We ran GGA-PBEsol on a (0 1 0)-oriented surface of PdSeS (P2_1/c) (5.7 Å thin film) and found that its CBM depth below vacuum is 4.68 eV.

We ran revPBE on a (1 0 0)-oriented surface of AgAuSn (I4mm) (3.7 Å thin film) (remark: doubtful) and found that its density of states within about 0.2 eV of the Fermi energy is 0.625 states/eV per atom.

When a (1 1 0)-oriented surface of half-Heusler NiMnSb (F-43m) (10.3 Å thin film) is calculated with r2SCAN meta-GGA, the total magnetic moment per atom is 1.35 Bohr magnetons per atom.

When a (1 1 0)-oriented surface of CoNiGeSi (Pmm2) (4.4 Å thin film) is calculated with GGA-PBEsol, the specific surface energy is 1.30 J m⁻².